Simulation summary

[DFT (r2SCAN)] intermetallic PuCoAl (Amm2): mean atoms-in-molecules (AIM) charge on Pu = 0.93 e, mean atoms-in-molecules (AIM) charge on Co = -1.83 e, mean atoms-in-molecules (AIM) charge on Al = 0.90 e
[DFT (r2SCAN)] intermetallic Mn₅Ir (Cmmm): mean atoms-in-molecules (AIM) charge on Mn = 0.32 e, mean atoms-in-molecules (AIM) charge on Ir = -1.59 e